HSE06 gives a Be<sub>Si</sub> center in 4H-silicon carbide (4H polytype, charge -1, spin 1/2, on the hexagonal site of Si, about Cs symmetry, nucleus: C with 4 Si at 1.88 to 1.90 Å, 2.95 Å from the atom with the most spin) a smallest-magnitude principal value of the ¹³C hyperfine tensor of 7.08 MHz, an intermediate-magnitude principal value of the ¹³C hyperfine tensor of 7.36 MHz, a principal ¹³C hyperfine coupling constant of largest magnitude of 20.1 MHz and a core-polarization contribution to the ¹³C isotropic hyperfine coupling constant of -4.47 MHz.

HSE06 gives the Be<sub>C</sub>–S<sub>C</sub> center in C (carbon) [#227] (charge -1, spin 1/2, about Cs symmetry, nucleus: C with 4 C at 1.51 to 1.56 Å, 2.96 Å from the atom with the most spin, mean of 2 alike) a smallest-magnitude principal value of the ¹³C hyperfine tensor of 30.3 MHz, an intermediate-magnitude principal value of the ¹³C hyperfine tensor of 30.5 MHz, a principal ¹³C hyperfine coupling constant of largest magnitude of 32.7 MHz and a core-polarization contribution to the ¹³C isotropic hyperfine coupling constant of 0.45 MHz.